[LDA (VWN)] IrRhPt10 in C2/m (remark: doubtful: it includes the strain energy of another functional's geometry): energy of mixing from RhPt5 and IrPt5 in the Cmmm structure = -1.850 meV/atom